Simulation summary

| Compound | Case | Theory | Remark | Result |
|---|---|---|---|---|
| clean (0001) surface of ruthenium | inhibitor layer of 1,3-diisopropylimidazol-2-ylidene (bound by IiPr → C9H15N2* + ½ H2), slab cell with a surface area of 1.57 nm² | RPBE//r2SCAN+rVV10 | r2SCAN+rVV10 missed its lab check on layers' densities and losses | reaction energy per added molecule from 0 to 0.6 per nm² 0.24 eV; reaction energy per added molecule from 0.6 to 1.3 per nm² 0.86 eV; reaction energy per added molecule from 1.3 to 1.9 per nm² 2.24 eV |
| bare W(110) | ordered monolayer of the carboxylic acid C12H24O3 (R-COOH → RCOO* + ½ H2, R = 11-hydroxyundecyl) | BEEF-vdW on rev-vdW-DF2 geometries | not checked against measurements; a small difference, which magnifies errors; at one density or more, a carboxylate has bent over, and binds through its carbon too | reaction energy ΔEr per molecule inserted into the monolayer (from 3.54 to 4.04 molecules/nm², negative if downhill) -3.0 eV |